orthorhombic In9Zr2Hf (Fmmm, no. 69); DFT (PBEsol); longitudinal sound velocity vl (polycrystalline): 4.275 km s⁻¹; transverse sound velocity vt of the polycrystalline aggregate: 2.496 km s⁻¹; θD^el: 295.5 K
orthorhombic Al3Co2Ir (Cmmm, no. 65); DFT (PBEsol); longitudinal sound velocity vl (polycrystalline): 6.438 km s⁻¹; transverse sound velocity vt of the polycrystalline aggregate: 3.677 km s⁻¹; θD^el: 530.6 K
tetragonal Ga2AlInSb4 (I-4, no. 82); PET-OMAD-S+D3(BJ) (machine-learned potential); longitudinal sound velocity vl (polycrystalline): 3.926 km s⁻¹; transverse sound velocity vt of the polycrystalline aggregate: 2.132 km s⁻¹; θD^el: 230.4 K
cubic PbAlSc3 (Pm-3m, no. 221); PET-OMAD-S (machine-learned potential); longitudinal sound velocity vl (polycrystalline): 4.418 km s⁻¹; transverse sound velocity vt of the polycrystalline aggregate: 2.569 km s⁻¹; θD^el: 286.9 K
tetragonal CrCs2F5 (P4/mmm, no. 123); HISS; longitudinal sound velocity vl (polycrystalline): 3.389 km s⁻¹; transverse sound velocity vt of the polycrystalline aggregate: 1.931 km s⁻¹; θD^el: 228.8 K
Zr6Ni2ON (C2/m); DFT (PBEsol); longitudinal sound velocity vl (polycrystalline): 6.123 km s⁻¹; transverse sound velocity vt of the polycrystalline aggregate: 3.329 km s⁻¹; θD^el: 442.0 K
BaCaSeS (P1); DFT (PBEsol); longitudinal sound velocity vl (polycrystalline): 4.524 km s⁻¹; transverse sound velocity vt of the polycrystalline aggregate: 2.596 km s⁻¹; θD^el: 281.6 K
AlInP2 (Cm); PET-OMAD-S (machine-learned potential); longitudinal sound velocity vl (polycrystalline): 5.668 km s⁻¹; transverse sound velocity vt of the polycrystalline aggregate: 3.034 km s⁻¹; θD^el: 355.8 K
NaAgCd4Ga2Se8 (Pm); DFT (PBEsol); longitudinal sound velocity vl (polycrystalline): 3.592 km s⁻¹; transverse sound velocity vt of the polycrystalline aggregate: 1.644 km s⁻¹; θD^el: 184.2 K
Ti6Ga2O (Fm-3m); PET-OMAD-S (machine-learned potential); longitudinal sound velocity vl (polycrystalline): 5.926 km s⁻¹; transverse sound velocity vt of the polycrystalline aggregate: 3.018 km s⁻¹; θD^el: 414.1 K
MnRuPdAl (F-43m); PET-OMat-S (machine-learned potential) (remark: not the ground state); longitudinal sound velocity vl (polycrystalline): 5.805 km s⁻¹; transverse sound velocity vt of the polycrystalline aggregate: 3.149 km s⁻¹; θD^el: 434.2 K
cubic Cu5Sc (F-43m, no. 216); MACE-MPA-0 (machine-learned potential); longitudinal sound velocity vl (polycrystalline): 4.939 km s⁻¹; transverse sound velocity vt of the polycrystalline aggregate: 2.595 km s⁻¹; θD^el: 361.0 K